DFT results

* triclinic Y<sub>2</sub>SiO<sub>4</sub>(CO<sub>3</sub>) in P-1, electron carriers: HSE06 + spin-orbit coupling Seebeck coefficient at 300 K (doping 1e+18 per cm³) -745 μV/K, Seebeck coefficient at 300 K (doping 1e+19 per cm³) -546 μV/K, Seebeck coefficient at 300 K (doping 1e+20 per cm³) -348 μV/K, Seebeck coefficient at 300 K (doping 1e+21 per cm³) -150 μV/K
* cubic BaPdSi in P2<sub>1</sub>3, hole carriers: r2SCAN + spin-orbit coupling (remark: The undoped crystal's own electrons and holes change the coefficient by 10 μV/K or more up to 10²¹ per cm³ at 300 K, up to 10²¹ at 600 K and up to 10²¹ at 900 K, and the second set's often at heavier doping and lower temperature too. Those values hang on the overlap, and on giving electrons and holes the same relaxation time. HSE06 gives these bands no gap) Seebeck coefficient at 300 K (doping 1e+18 per cm³) 8 μV/K, Seebeck coefficient at 300 K (doping 1e+19 per cm³) 8 μV/K, Seebeck coefficient at 300 K (doping 1e+20 per cm³) 8 μV/K, Seebeck coefficient at 300 K (doping 1e+21 per cm³) 9 μV/K
* trigonal RbAu<sub>3</sub>Se<sub>2</sub> in P-3m1, hole carriers: r2SCAN + spin-orbit coupling Seebeck coefficient at 300 K (doping 1e+18 per cm³) 426 μV/K, Seebeck coefficient at 300 K (doping 1e+19 per cm³) 240 μV/K, Seebeck coefficient at 300 K (doping 1e+20 per cm³) 110 μV/K, Seebeck coefficient at 300 K (doping 1e+21 per cm³) 33 μV/K
* hexagonal CuAuAl<sub>2</sub>O<sub>4</sub> in P-6m2, electron carriers: r2SCAN + spin-orbit coupling (remark: The undoped crystal's own electrons and holes change the coefficient by 10 μV/K or more up to 10¹⁸ per cm³ at 900 K, and the second set's often at heavier doping and lower temperature too. Those values hang on the gap, and on giving electrons and holes the same relaxation time. r2SCAN usually makes a gap too narrow. HSE06 gives these bands a gap of 2.11 eV) Seebeck coefficient at 300 K (doping 1e+18 per cm³) -484 μV/K, Seebeck coefficient at 300 K (doping 1e+19 per cm³) -289 μV/K, Seebeck coefficient at 300 K (doping 1e+20 per cm³) -118 μV/K, Seebeck coefficient at 300 K (doping 1e+21 per cm³) -26 μV/K